Calculated properties

r2SCAN meta-GGA gives a RhTi gate electrode on HfO₂ (remark: a learned potential made the glass) a work function of the metal surface exposed by separating the interface of 3.69 eV and a work of adhesion Wad for rigid separation of 3.00 J/m².
r2SCAN meta-GGA gives an AuZr gate electrode on ZrO₂ (remark: a learned potential made the glass) a work function of the metal surface exposed by separating the interface of 3.46 eV and a work of adhesion Wad for rigid separation of 3.42 J/m².